Computed values

Within LDA on r²SCAN+rVV10 geometries, a freestanding (011)-oriented monoclinic Hf0.5Zr0.5O2 (P21/c) thin film with a thickness of 8 cation layers (alternating Hf and Zr planes, 3 H2O adsorbed per 38 Å² cell on each surface) (remark: the same calculation in r2SCAN+rVV10 missed its lab check) is found to have a surface energy (mean of both faces, relative to the crystal and free H2O at 0 K) of -0.5 J/m² and an energy change from the bare film (per H2O taken up, negative if favorable) of -1.795 eV.
a free-standing (110) slab of polar orthorhombic (Pca21) ZrO2 with 8 cation layers (c is the polar axis, 3 O exchanged for 2 N, 1× per 37 Å² on each surface) was studied in r²SCAN on r²SCAN+rVV10 geometries (remark: not checked against measurements), where its surface energy (mean of both faces, relative to the crystal and free NH3 and H2O at 0 K) equals 3.6 J/m², its energy relative to the bulk monoclinic (P21/c) phase and free NH3 and H2O at 0 K equals 1095.4 meV per cation, its energy of the crystal that it was cut from relative to the bulk monoclinic (P21/c) phase equals 50.0 meV per cation, its energy change from the bare film (per 3 O replaced by 2 N, taking up NH3 and giving off H2O, negative if favorable) equals 4.527 eV and its magnitude of the difference between its faces' vacuum levels equals 0.01 eV.
Within LDA on r²SCAN+rVV10 geometries, an antipolar o-HfO2 (100) film (Pbca, freestanding, 12 cation layers thick) (clean slab, indexed to a 10.0 × 5.2 × 5.0 Å bulk cell) (remark: not checked against measurements) is found to have a surface energy (mean of both faces) of 2.2 J/m², an energy relative to the bulk monoclinic (P21/c) phase of 324.8 meV per cation, an energy of the crystal that it was cut from relative to the bulk monoclinic (P21/c) phase of 28.9 meV per cation and a magnitude of the difference between its faces' vacuum levels of 0.00 eV.